Computed values

Task: estimate the r2SCAN+rVV10 with HSE06 band edges result for PbO on ZrS2 (remark: unreliable, as it has next to no gap).
Answer: electron barrier from the lower sheet into the upper 2.73 eV

Task: estimate the r2SCAN+rVV10 result for a film of Pd₂Ge(101̄1) on Na₂S(110) (remark: this method failed a lab check: work of separation).
Answer: work of separation 1.01 J/m²

Task: estimate the HSE06 + SOC result for In0.75Al0.25As0.5Sb0.5/InAs0.375Sb0.625 on InAs0.375Sb0.625(001) (remark: a layer has next to no gap).
Answer: electron barrier from the first layer into the second -0.258 eV, hole barrier from the first layer into the second -0.100 eV, calculated first layer's gap 0.331 eV and calculated second layer's gap -0.0267 eV

Task: estimate the r2SCAN+rVV10 result for C2/c Bi2Se3O10(100) on C2/m As2Te3(001).
Answer: work of separation 0.215 J/m², shortest distance across 3.17 Å and interface dipole 0.609 eV

Task: estimate the a dielectric-dependent hybrid + SOC result for a β-Al₀.₅In₀.₂₅Ga₁.₂₅O₃/β-(Al₀.₇₅Ga₀.₂₅)₂O₃ heterostructure on a (010) β-Al₀.₅Ga₁.₅O₃ substrate.
Answer: electron barrier from the first layer into the second 1.31 eV, calculated first layer's gap 5.21 eV and calculated second layer's gap 6.78 eV

Task: estimate the r2SCAN meta-GGA result for HfCuSiAs (102) (No. 129).
Answer: surface energy 1.36 J/m²

Task: estimate the r2SCAN+rVV10 with HSE06 band edges result for MgPd(100)/Sr₃Ti₂O₇(001) (remark: this method failed a lab check: a barrier's change between two metals on one substrate).
Answer: electron barrier 1.00 eV and hole barrier 2.45 eV

Task: estimate the r2SCAN+rVV10 result for C2/m TaSb2(001) on P2/c Lu2WO6(001) (remark: this method failed a lab check: work of separation).
Answer: work of separation 2.34 J/m²

Q: What does r2SCAN+rVV10 with HSE06 band edges give for ScPt₃(100)/CaS(100), fit 2 (remark: this method failed a lab check: a barrier's change between two metals on one substrate)?
A: The electron barrier is 1.29 eV and the hole barrier is 2.10 eV.

Q: What does HSE06 + SOC give for a Ge/GaAs₀.₇₅P₀.₁₂₅Sb₀.₁₂₅ heterostructure on a (110) Ge substrate?
A: The hole barrier from the first layer into the second is 0.429 eV, the calculated first layer's gap is 0.716 eV and the calculated second layer's gap is 1.20 eV.

Task: estimate the r2SCAN meta-GGA result for AcVO3 (Pm-3m).
Answer: energy given off on taking up solid Mg 1.01 eV per Mg atom and mass that the first step takes up as Mg 11.2 %

Task: estimate the r2SCAN+rVV10 with HSE06 band edges result for ZrSi₂(010)/Ba₄As₂O(001) (remark: this method failed a lab check: a barrier's change between two metals on one substrate).
Answer: electron barrier 0.0460 eV and hole barrier 1.09 eV

Q: What does r2SCAN+rVV10 give for a film of PbTe(110) on ZnSnP₂(110)?
A: The work of separation is 0.672 J/m², the shortest distance across is 2.51 Å and the interface dipole is -0.807 eV.

Q: What does r2SCAN+rVV10 give for a film of SiTe₂(0001) on AlAs(110) (remark: this method failed a lab check: work of separation)?
A: The work of separation is 0.334 J/m².

Task: estimate the r2SCAN+rVV10 with HSE06 band edges result for PdS(101) on a Si(110) substrate, fit 2.
Answer: valence offset (film less substrate) -0.451 eV and conduction offset (film less substrate) -0.685 eV

Task: estimate the r2SCAN+rVV10 result for a film of Si(100) on BiOBr(001), fit 2.
Answer: work of separation 0.302 J/m², shortest distance across 2.65 Å and interface dipole -0.000356 eV